{"compound": "(10-10) LaPtPdIn surface", "space_group": "No. 186", "system": "8.0 Å thick", "method": "DFT-HSE06", "calculated band gap [eV]": 0.00}
{"compound": "Cs4Se2Te3S", "space_group": "No. 1", "method": "DFT-HSE06", "volume [Å³/atom]": 44.7}
{"compound": "SrCo4O8", "space_group": "No. 166", "method": "HSEsol", "largest spin moment on one atom [μB]": 0.576}
{"compound": "NiCu4", "space_group": "No. 139", "system": "neutral Cu vacancy (next to 8 Cu and 4 Ni), 25-atom host supercell", "method": "DFT-PBEsol", "density of states within about 0.4 eV of the Fermi level [states/eV per atom]": 0.706}